Computed values

At the DFT-r2SCAN level, TbHg (Pm-3m) shows an interband ε2 (3 eV) of 13 and an interband ε2 (5 eV) of 6.0.
According to r2SCAN+rVV10, Ba2Cu2Te2S (C2/m) has a mean Bader charge (Ba) of 1.39 e, a mean Bader charge (Cu) of 0.26 e, a mean Bader charge (Te) of -1.02 e and a mean Bader charge (S) of -1.26 e.